DFT results

Ti6AgSn [P-6m2]
functional: PET-OMat-S (machine-learned potential)
C44: 44.89 GPa
polycrystalline Poisson's ratio ν (Hill average): 0.312
longitudinal sound speed in the polycrystalline material: 5.431 km s⁻¹
vt (polycrystal): 2.840 km s⁻¹
Debye characteristic temperature from elastic data: 362.8 K

SrFeRhP2 [#119]
functional: LAK
formation energy per atom: -0.7 eV per atom

LiIn4F5 [#87]
functional: r2SCANh+SOC
calculated min. direct gap: 1.414 eV

AuInTe4 [#12], -1.5% biaxial strain parallel to (001)
functional: PET-OMat-S (machine-learned potential)
remark: without LO-TO splitting
highest optical phonon frequency at Γ: 167 cm⁻¹

ordered ZnS0.25Se0.5Te0.25 [#121], uniaxially strained by -1% along [001]
functional: GGA-PBEsol
remark: without LO-TO splitting
highest optical phonon frequency at Γ: 298 cm⁻¹

LaCuSn [F-43m]
functional: r²SCAN
remark: without LO-TO splitting
highest optical phonon frequency at Γ: 146 cm⁻¹

MgHgZnTe3 [Pmm2]
functional: optB88-vdW
remark: doubtful: it includes the strain energy of another functional's geometry
formation energy per atom: -0.5 eV per atom

CaY2SnN [P4/mmm]
functional: LDA
lowest Γ-point phonon frequency excluding acoustic modes (imaginary reported as negative): 116.3 cm⁻¹